Calculated properties

zinc-blende GaSb, Ga-site vacancy complexed with a H interstitial, trigonal C_3v center, charge q = -2
functional: HSE06 at r²SCAN's lattice
length of the H–Sb bond at the defect center in a supercell of 64 lattice sites with single-k-point sampling: 1.709 Å